Compound, Space group, Theory, Softest optical mode frequency at q = 0 (negative if unstable) [cm-1]
CsIrSe2, P63/mmc, optB88-vdW, 32.45